Simulation summary

formula & case & theory & remark & result \\
\hline
Pt at the coincidence interface of Cu(111) with Ta-terminated WC-type TaN(0001) & one solute atom per 0.66 nm², matched at 4:3 surface cells, rotated by 30°, TaN strained by -0.6% and -0.6% & RPBE & the same calculation in r2SCAN missed its lab check; an idealized interface, with no sites tried inside the TaN; the conductor would break within itself first & Rice-Wang change in work of separation per solute atom, solute on the Cu fracture surface (negative if embrittling) 0.34 eV \\
Cl substituting for Si at the coincidence interface of B20 CoSi(001) with TiN(001) & one solute atom per 0.77 nm², matched at 4:9 surface cells, rotated by 0°, TiN strained by -2.4% and -2.4% & RPBE & the same calculation in r2SCAN missed its lab check; an idealized interface, with no sites tried inside the TiN; the interface was relaxed in a higher electronic state; the host has moments that may be an artifact & Rice-Wang change in work of separation per solute atom, solute on the TiN fracture surface (negative if embrittling) -1.77 eV \\